DFT results

Within DFT (r2SCAN), Cd2GeSe4 (space group I-42m) (remark: without LO-TO splitting) is found to have a top optical phonon of 280 cm⁻¹.
Ir7In (space group Fm-3m) was studied in vdW-DF-cx (remark: without LO-TO splitting), where its top optical phonon equals 244 cm⁻¹.